When dissolved Au in RuSi in Pm-3m (rich limits set by the pure elements or spontaneous vacancies, ignoring other compounds) is calculated with r2SCAN (remark: this method missed its lab check; may not be converged with the cell's size; this route is in doubt), the activation energy for Ru-vacancy-mediated diffusion at equilibrium under Ru-rich conditions, referenced to the most stable site is 4.86 eV, the activation energy for Si-vacancy-mediated diffusion at equilibrium under Ru-rich conditions, referenced to the most stable site is 2.38 eV, the activation energy for Ru-vacancy-mediated diffusion at equilibrium under Si-rich conditions, referenced to the most stable site is 4.05 eV and the activation energy for Si-vacancy-mediated diffusion at equilibrium under Si-rich conditions, referenced to the most stable site is 2.66 eV.